Simulation summary

| crystal | symmetry | method | least direct gap by evGW0 [eV] |
|---|---|---|---|
| rhombohedral Sb1 Sc1 Se3 | No. 160 | evGW0 from r2SCAN | 1.39 |
| C18H5 | P2/m | evGW0 from r2SCAN | 1.39 |